Simulation summary

According to r²SCAN+rVV10, the reaction Ge-O + NH3 → Ge-NH2 + H-O of one molecule with one Ge-O bond in amorphous GeO2 (at one 1.77 Å bond picked as typical, with the attacked Ge bonded to 4 O, and the leaving O to 2 Ge at an angle of 113° to the bond) (remark: this method missed its lab check on reaction energies; a learned potential made the glass; other bonds change too; the attacked bond doesn't fully break) has a ΔG_r (T = 25 °C, p_i = 1 bar for every gas) of 0.83 eV, a ΔG_r (T = 400 °C, p_i = 1 bar for every gas) of 1.50 eV and a ΔG_r (T = 900 °C, p_i = 1 bar for every gas) of 2.37 eV.
According to HSE06, a pair made of a Si vacancy defect and S substituting for O in α-quartz silicon dioxide in P3_221, trigonal (in its lowest form at each charge) (remark: depends on the cell's size; not checked against measurements) has a slope of defect formation energy vs. (001) biaxial tensile strain, charge state -2, Fermi level at VBM of -18 meV/%, a rate of change of the formation energy with uniaxial-stress tensile strain along [100], q = -2, Fermi energy at the valence band edge, lowest value over orientations of -53 meV/% and a max. dE_f/dε over orientations (uniaxial stress ∥ [100], tensile ε > 0, q = -2, E_F = E_VBM) of 16 meV/%.
At the r²SCAN on HSE06 geometries level, Cr on Si's site in 3C-SiC in F-43m (3C polytype, charge 0, spin 1, about Td symmetry, nucleus: C with 3 Si at 1.88 Å and 1 Cr at 1.95 Å, 1.95 Å from the atom with the most spin, mean of 4 alike) shows a spin density integrated over the atom's Voronoi cell of -0.043 electrons.
At the r2SCAN level, a Ga atom (bonded to 4 O; 3.16 Å from the defect) at interstitial H (charge +1; as a hydroxyl; nearest metals Zn at 2.4 Å, Ga at 2.7 Å, Zn at 2.8 Å, Ga at 2.8 Å and Zn at 2.9 Å) in low-density a-InGaZnO4 (ρ = 5.53 g/cm³) (remark: not checked against measurements; a learned potential made the glass; without the cell's charged background, about 0.2 eV higher per unit of positive charge; with the core hole its sign may differ) shows an initial-state Ga 1s core-level binding energy shift relative to the Ga average in the defect-free film of 0.16 eV and an initial-state Ga 1s core-level binding energy shift relative to the same atom in the defect-free structure of 0.03 eV.
According to optB88-vdW on rev-vdW-DF2 geometries, an ordered monolayer of the phosphonic acid C12H11O3P (R-PO(OH)2 → RPO3H* + H*, R = biphenyl-4-yl, H* on a surface anion) on clean rutile TiO2(110) slab (remark: this kind of calculation missed its lab check; sensitive to the slab's thickness; at one density or more, not every molecule is bonded to the surface; at one density or more, protons moved, so the layer isn't quite the equation's product) has a surface density that minimises the energy per adsorbed molecule (2.61, 3.49 and 5.23 compared) of 2.61 molecules/nm².
At the PBEsol ΔSCF on r²SCAN+rVV10 geometries level, a Cl atom (bonded to Hf, and to Ga of the surface) of intact adsorbed HfCl4 on bare In0.5Ga0.5As (110) substrate (coverage 0.69 per nm²) (remark: its lab check passed, but had no case like this; the alloy is an ordered stand-in) shows a Cl 2p3/2 binding energy (referenced to the vacuum level of the adsorbate-free surface, calibrated to one measured line) of 203.76 eV.
At the ωB97M-V/SMD//B3LYP-D4 level, the aqueous cleavage of the Ga-O bond of Ga(OH)2(H2O)-OGa(OH)2(H2O) (a cluster model of Ga2O3) by H2PO4⁻ (3 further explicit waters, etchant at 1 mol/L, a path on which the metal first binds the new group) (remark: this method missed its lab check; includes the metal's uptake of water; the metal may hold too few waters; forms with a further bridge, which can be much lower, were left out) shows a ΔG_PC relative to isolated reactants (T = 25 °C) of -34.4 kJ mol⁻¹.
According to r²SCAN+rVV10, an SnS-type monolayer of PbGeSSe (Ge and Se above, Pb and S below) (uniform polarization reversal at fixed lattice) (remark: not checked against measurements) has a barrier to polarisation reversal of 86.11 meV per 4-atom cell.
According to r²SCAN with HSE06 band edges, C substituting for Mg in Zn3MgSe4 in P-43m, cubic (an ordered alloy) (remark: the host's gap may be too narrow) has a (+2/+1) thermodynamic transition level above the valence band edge of 0.91 eV and a (+2/+1) thermodynamic transition level below the conduction band edge of 1.73 eV.
According to rev-vdW-DF2, SiH2CH3 on the Si-terminated (112) surface of tetragonal WSi2 bearing 4.8 CH3 species per nm² (1.24 nm² cell) (remark: the surface itself rearranges) has a closest Si(ads)–W(surf) contact of 2.52 Å, a shortest Si-Si bond length at the adsorbate/surface interface of 2.88 Å, a closest H(ads)–Si(surf) contact of 1.68 Å, an intra-adsorbate C–H bond length of 1.10 Å, an intra-adsorbate C–Si bond length of 1.91 Å and a longest Si-H bond length in the adsorbate of 1.63 Å.
At the rev-vdW-DF2//r²SCAN+rVV10 level, the reaction InCl(g) → InCl* (adsorption of a growth species) on clean GaAs(111)A-2×2 (1.66 nm² cell) (remark: not checked against measurements) shows an adsorbate binding energy E_b (negative if bound) of -0.50 eV.
At the HSE06 level, a Si atom (bonded to 1 F at 1.65 Å, 1 N at 1.76 Å and 2 Si at 2.35 to 2.42 Å; bonded to the added F; 1.1 Å into the Si from the interface) at an N vacancy with added 2 F (charge +1; 0.2 Å into the Si from the interface) in a stack of Si3N4 film on the Si(001) substrate (remark: one small model of the interface) shows a silicon partial atomic charge (IAO scheme, ground state) of 0.95 e.
At the RPBE//rev-vdW-DF2 level, SiH3CH3* → CH3* + SiH3* on Cl-precovered, Si-terminated NbSi2(10-12) (9.1 Cl/nm²) (1.53 nm² cell) (remark: the layer has a lower arrangement that the search missed; the surface itself rearranges; the layer rearranges into a lower form than its reference; the search may have missed a lower arrangement of the layer; may include a further rebuilding of the surface; only an estimate, as no saddle converged) shows an E_TS relative to the gas-phase reactant of 2.27 eV.
According to RPBE//rev-vdW-DF2, the reaction Cu(P(CH3)3)(Cp)* → Cu(P(CH3)3)* + (Cp)* on Al-terminated θ-CuAl2(001) precovered with 6.6 CH3 per nm² (1.83 nm² cell) (remark: the saddle has no imaginary mode on a rigid slab; the surface itself rearranges; the layer rearranges into a higher form than its reference, and a lower one may exist; it binds differently on the clean surface) has a ΔE_a,app (covered − clean), with gas-phase reference states of 3.12 eV.
According to RPBE//rev-vdW-DF2, the reaction MoO2Cl2* → MoOCl2* + O* on Si-terminated tetragonal MoSi2(112) precovered with 6.5 CH3 per nm² (1.24 nm² cell) (remark: the surface itself rearranges; the layer rearranges into a higher form than its reference, and a lower one may exist; it may split as it lands; the layer has a lower arrangement that the search missed; may include a further rebuilding of the surface) has an activation energy from the adsorbed reactant of 0.56 eV.
At the r2SCAN level, an O atom (bonded to 2 In and 2 Zn; 3.36 Å from the defect) at interstitial H (charge +1; as a hydroxyl; nearest metals Zn at 2.5 Å, Zn at 2.5 Å, In at 2.7 Å, In at 2.7 Å and In at 2.7 Å) in amorphous indium gallium zinc oxide with an atomic ratio of In:Ga:Zn = 1:1:2 (remark: not checked against measurements; a learned potential made the glass; includes a lasting rearrangement of the glass; without the cell's charged background, about 0.2 eV higher per unit of positive charge; with the core hole its sign may differ) shows an initial-state O 1s core-level binding energy shift relative to the O average in the defect-free film of -0.13 eV and an initial-state O 1s core-level binding energy shift relative to the same atom in the defect-free structure of 0.03 eV.
According to transition-state theory with Eckart tunneling on PW6B95-D3(BJ)//ωB97X-D3(BJ), the gas-phase abstraction SnCl2 + GeH3 → SnCl + GeH3Cl (remark: overstated, as the saddle lies below the reactants) has a base-10 logarithm of the limiting high-pressure rate constant k_∞ in cm³ molecule⁻¹ s⁻¹ at 100 °C of -11.8, a base-10 logarithm of the limiting high-pressure rate constant k_∞ in cm³ molecule⁻¹ s⁻¹ at 200 °C of -12.2, a base-10 logarithm of the limiting high-pressure rate constant k_∞ in cm³ molecule⁻¹ s⁻¹ at 300 °C of -12.4 and a base-10 logarithm of the limiting high-pressure rate constant k_∞ in cm³ molecule⁻¹ s⁻¹ at 400 °C of -12.5.
At the DD-r²SCAN + one-dimensional multiphonon theory with HSE06 coupling level, Li on Mg's site in MgO in Fm-3m (net spin 1 μB at charge 0 and 0 μB at charge -1) (remark: from an extrapolated curve; near or past the s-wave limit, so it only shows fast capture; such values missed their lab check badly, and real capture can be far faster) shows a hole capture cross-section σ_p at room temperature via direct multiphonon emission, defect charge q = -1 before capture of 8.5e-13 cm².
At the HSE06-D3(BJ)//r²SCAN+rVV10 with a ωB97M-V cluster correction level, the etch step (*Ge)GeCl3 + HF(g) → *GeH + GeCl3F(g) (HF breaking the last Ge-Ge back bond) on Ge(111):H (1 H per top Ge) (1.25 nm² cell) (remark: r2SCAN+rVV10 missed its lab check on barriers) shows an activation energy E_a with respect to the adsorbed reactant state of 2.55 eV, a transition-state energy minus the sum of the isolated reactant energies of 2.33 eV and a reverse barrier from the adsorbed products of 2.04 eV.
At the ωB97X-D3(BJ) level, the gas-phase protolysis TaBr4Cl + HCl → TaBr3Cl2 + HBr shows a r(Ta–Br) of the reacting bond in the first reactant of 2.41 Å, a BO_Mayer(Ta–Br) of the reacting bond in reactant 1 of 1.23, a Hirshfeld partial charge on the Ta atom of the first reactant of 0.50 e, a length of the hydrogen–chlorine bond that reacts in the second reactant of 1.28 Å and a Mayer's bond order for the reacting hydrogen-chlorine bond in the second-listed reactant of 0.99.
According to HISS, an O vacancy near the interface of amorphous Al2O3 on ZnO(11-20) (5.5 Å into the ZnO from interface 1, at a site bonded to 4 Zn) (remark: one site in one model; a metastable level in HSE06; the same calculation in HSE06 missed its lab check) has an E_t − E_v (+2/+1), ZnO of 2.47 eV and an E_t − E_v (+1/0), ZnO of 1.99 eV.
At the r²SCAN+rVV10 level, polar orthorhombic (Pca21) HfO2 with Ti on 12.5% of the cation sites ((111) film at +2% biaxial strain, one quasi-random Hf28Ti4O64 cell, uniform polarization reversal with the polar and spacer layers swapping roles) shows a mean anion displacement between the two polarization states, relative to the cations of 0.455 Å and an anion effective charge Z_eff averaged over its displacement of -1.91 e.
At the PBEsol on HSE06 geometries level, an O vacancy with added 2 H (charge +2; 1.8 Å into the amorphous Al2O3 from the interface; nearest its centre are O at 1.3 Å, H at 1.3 Å and Al at 1.9 Å) in a stack of amorphous Al2O3 on amorphous SiO2 (remark: atoms' shifts narrowly missed their lab check; one small model of the interface; includes a wider rearrangement of the stack) shows a defect-induced initial-state O 1s binding-energy shift for one atom 3.5 Å from the defect center (lower-valued of 2 site types at that distance) of 0.86 eV, an initial-state O 1s core-level shift (CLS) in binding energy due to the defect for a single atom at 3.5 Å from its centre (higher in value of 2 inequivalent sites there) of 1.18 eV, a defect-induced Al 2p BE shift in the initial-state approximation (one atom, 3.5 Å from the defect center) of 1.11 eV, a defect-induced O 1s BE shift in the initial-state approximation (one atom, 3.9 Å from the defect center) of 1.05 eV, a defect-induced O 1s BE shift in the initial-state approximation (one atom, 4.0 Å from the defect center) of 0.80 eV and a defect-induced Al 2p BE shift in the initial-state approximation (one atom, 4.3 Å from the defect center) of 0.83 eV.
At the PBEsol ΔSCF on r²SCAN geometries level, a pair made of interstitial H and La substituting for Hf in monoclinic hafnium dioxide in P2_1/c, monoclinic (charge -2, atom: O with 2 Hf at 1.98 to 2.08 Å, 1 La at 2.28 Å and 1 O at 2.42 Å, 2.3 Å from the defect) (remark: such values missed their lab check) shows a ΔE_B(O 1s) relative to the same site in the perfect lattice of -0.95 eV and a ΔE_B(O 1s) relative to the perfect-crystal O site average of -1.19 eV.